Simulation summary

- MgRu2Si2 (space group I4/mmm): r²SCAN unscreened intraband plasma energy 3.02 eV, lowest unscreened intraband plasma energy over electric-field directions 2.50 eV, lowest plasmon frequency 21.09 eV, plasmonic FOM (−Re ε/Im ε) at 633 nm 0.12, solar absorptance of an opaque sample 47 %, fraction of daylight transmitted by a 10-nm-thick film 24 %